{"compound": "La2Al2Se (lanthanum aluminum selenide)", "space_group": "R-3m, rhombohedral", "system": "(10-11) face, 14.9 Å film", "method": "r2SCAN+D4", "calculated VBM–CBM gap [eV]": 0.0}
{"compound": "MgLa2Zn", "space_group": "Fm-3m", "system": "neutral Zn-on-Mg antisite, 32-atom cell, from the pure elements", "method": "PET-OMat-S (machine-learned potential)", "formation enthalpy [eV]": -0.6}
{"compound": "In4Al3P2As5", "space_group": "Cm, monoclinic", "system": "Sn_As (site 1 of 5), 1 in 15", "method": "r²SCAN", "energy of substitution [eV]": 2.2}
{"compound": "Y-Rh-Al compound YRhAl5", "space_group": "P4/mmm, tetragonal", "system": "neutral V_Rh, 56-atom cell", "method": "HSE", "remark": "doubtful", "density of states N(E) averaged over approximately E_F ± 0.4 eV [states/eV per atom]": 0.218}
{"compound": "post-perovskite magnesium metagermanate", "system": "Te_Ge, 1 in 6", "method": "HSE", "energy of substitution [eV]": 4.7}
{"compound": "B4P3As", "space_group": "Amm2", "system": "neutral Cu interstitial, 32-atom cell", "method": "r²SCAN", "max. displacement of host atoms [Å]": 0.108}
{"compound": "SnPtS2Se2", "space_group": "Cm, monoclinic", "system": "two-dimensional crystal, 2 layers", "method": "TASK", "calculated E_g (direct) [eV]": 1.539}
{"compound": "CaScTiPt2", "space_group": "I-4m2", "method": "rev-vdW-DF2", "atomic volume [Å3/atom]": 21}
{"compound": "Au-Cu-Zn compound Au5Cu6Zn", "space_group": "Immm, orthorhombic", "system": "(001) face, 11.8 Å film", "method": "AM05", "remark": "doubtful: it includes the strain energy of another functional's geometry", "E_surf [J m⁻²]": 1.6}
{"compound": "Sc-In-Al-Ga compound Sc8In2AlGa", "space_group": "Imm2, orthorhombic", "method": "SG4", "remark": "doubtful: it includes the strain energy of another functional's geometry", "E_mix (ref. Sc4InAl and Sc4InGa, both P-6m2) [meV per atom]": -1.605}
{"compound": "K2LiCrF6 (potassium lithium chromium fluoride)", "space_group": "Fm-3m, cubic", "system": "Na_K, 1 in 8", "method": "r²SCAN", "lattice parameter a [Å]": 7.894, "⟨d⟩ from the doped site to its 12 NNs [Å]": 2.748, "relative change in volume per atom [%]": -1.216}
{"compound": "WMo2Se2Te4", "space_group": "P-6m2, hexagonal", "system": "vanadium at the W position, 1 in 4", "method": "r2SCAN+rVV10", "lattice parameter a [Å]": 3.460, "c-axis lattice parameter [Å]": 21.36, "⟨d⟩ from the doped site to its 6 NNs [Å]": 2.525, "relative change in volume per atom [%]": -0.294}